Simulation summary

Pnma LaYO3(001) on P42/nmc HfO2(100) | r2SCAN+rVV10 | W_sep: 2.59 J/m² | shortest nearest-neighbor distance across the interface: 2.02 Å | dipole potential step across the interface: -1.57 eV
B2 TbZn (100)/tetragonal SmSF (001) | r2SCAN+rVV10 (remark: this method failed a lab check: work of separation) | W_sep: 1.68 J/m²